{"compound": "Zn3Cd2MgTe6", "space_group": "Pmm2", "system": "neutral Zn monovacancy (site 3 of 3), 24-atom host supercell", "method": "WC", "remark": "doubtful", "calculated largest energy gap near the Fermi level [eV]": 1.091}
{"compound": "(001)-oriented ordered PtGe0.5Sn0.5 surface", "space_group": "Pmmn", "system": "13.7 Å thick film", "method": "PBEsol", "specific surface energy [J/m^2]": 0.9}
{"compound": "NbTi2SiC4", "space_group": "P3m1", "system": "(11-20) surface, 4.9 Å film", "method": "PBEsol", "specific surface energy [J/m^2]": 2.1}
{"compound": "(100)-oriented CuAg2SbSe4 surface", "space_group": "I-42m", "system": "11.5 Å thick film", "method": "rev-vdW-DF2", "work function φ [eV]": 5.0}
{"compound": "(101)-oriented tetragonal triuranium silicide surface", "system": "9.7 Å thick film", "method": "HSE03", "N(E) within ~0.2 eV of EF [states/eV per atom]": 1.458}
{"compound": "Ti2GeN", "space_group": "R-3m", "system": "Ga dopant on a Ge site, site fraction 1/7", "method": "MACE-MPA-0 (machine-learned potential)", "ΔE_sub [eV]": 0.0}
{"compound": "(10-10)-oriented Cd2Yb surface", "space_group": "P63/mmc", "system": "5.1 Å thick film", "method": "MACE-MPA-0 (machine-learned potential)", "specific surface energy [J/m^2]": 0.5}
{"compound": "ZnMg5S5Se", "space_group": "R3", "method": "PBEsol", "hole effective mass mh* harmonically averaged over directions [m0]": 0.630, "ΔE_mix vs. R3 Zn6S5Se and R3 Mg6S5Se [meV per atom]": 10.74}
{"compound": "(010)-oriented AlGa2P2Sb surface", "space_group": "Cm", "system": "8.0 Å thick film", "method": "N12-SX", "calculated smallest direct gap [eV]": 1.899}
{"compound": "ZnPI", "space_group": "P21/m", "method": "rev-vdW-DF2", "volume [Å3/atom]": 27}
{"compound": "scandium sesquisulfide", "space_group": "Fddd", "system": "Cd dopant on a Sc site (site 1 of 2), site fraction 1/16", "method": "r2SCAN", "cell parameter a [Å]": 7.417, "unit cell dimension b [Å]": 10.40, "c-axis length [Å]": 22.22, "average distance from the dopant site to its 6 nearest neighbors [Å]": 2.686, "relative variation of the volume per atom [%]": 0.337}
{"compound": "(0001)-oriented WNb3 surface", "space_group": "R-3m", "system": "4.6 Å thick film", "method": "LDA", "work function φ [eV]": 3.4}
{"compound": "BaAu2GeSn", "space_group": "P4/nmm", "method": "r2SCAN+D3(BJ)-ATM", "N(E) within ~0.4 eV of EF [states/eV per atom]": 0.406}
{"compound": "NbTi5ZrN7", "space_group": "Cm", "system": "P dopant on a N site (site 1 of 7), site fraction 1/21", "method": "HSE06", "ΔE_sub [eV]": 3.5}
{"compound": "V", "space_group": "Im-3m", "method": "r2SCAN", "N(E) within ~0.4 eV of EF [states/eV per atom]": 1.590}
{"compound": "B11 AuTi", "system": "Ag dopant on a Ti site, site fraction 1/16", "method": "r2SCAN", "cell parameter a [Å]": 3.344, "c-axis length [Å]": 6.050, "average distance from the dopant site to its 14 nearest neighbors [Å]": 3.018, "relative variation of the volume per atom [%]": 0.513}